When orthorhombic ordered CsZnAs0.75P0.25 (Imm2, orthorhombic) is calculated with HSE06, the theoretical band gap is 1.08 eV. When tetragonal Hg2BC2 (I4/mmm, tetragonal) is calculated with HSE06, the density of states within about 0.2 eV of the Fermi level is 0.166 states/eV per atom, the elastic constant C11 is 176.2 GPa, the elastic constant C12 is 108.8 GPa, the elastic constant C13 is 54.29 GPa, the elastic constant C33 is 145.9 GPa and the elastic constant C44 is 30.48 GPa.